Simulation summary

[PBEsol] yttrium cobalt antimonide (YCoSb2) [P4/nmm, no. 129]: lowest optical phonon at the zone centre (negative if imaginary) = 64.49 cm⁻¹
[PET-OMAD-S (machine-learned potential)] BCuSSe [Cc, no. 9]: lowest optical phonon at the zone centre (negative if imaginary) = 86.01 cm⁻¹
[MACE-MPA-0 (machine-learned potential)] LaYAu4 [P4/mmm]: lowest optical phonon at the zone centre (negative if imaginary) = 27.32 cm⁻¹
[PBEsol] CuCoS2 [R-3m]: lowest optical phonon at the zone centre (negative if imaginary) = 95.39 cm⁻¹
[EAM (force field)] Ti-Pt-Cu-Al compound Ti2PtCuAl2 [P-6m2, no. 187]: lowest optical phonon at the zone centre (negative if imaginary) = -50.83 cm⁻¹
[PET-MAD-S 1.6 (machine-learned potential)] Pt4PdZn5 [P4/mmm]: lowest optical phonon at the zone centre (negative if imaginary) = 45.52 cm⁻¹
[PBEsol] AsLi2S4Tl [I-42m, no. 121]: lowest optical phonon at the zone centre (negative if imaginary) = 49.64 cm⁻¹
[MACE-MPA-0 (machine-learned potential)] Co-Pt compound Co7Pt6 [R-3m, no. 166]: lowest optical phonon at the zone centre (negative if imaginary) = 44.02 cm⁻¹